Calculated properties

At the r²SCAN+rVV10, for the best-conducting or the mean polarisation level, In2MgTe (P4/mmm) shows a ħω_p of the lowest plasmon (most conductive polarisation or polarisation average) of 13.08 eV.
According to r²SCAN, ScO(HCO2) (Pmm2) has a high-frequency dielectric constant ε∞ of 3.35, a lowest Γ-point optical vibrational wavenumber of -151 cm^-1 and a top of the phonon spectrum at Γ with the LO–TO correction applied of 3059 cm^-1.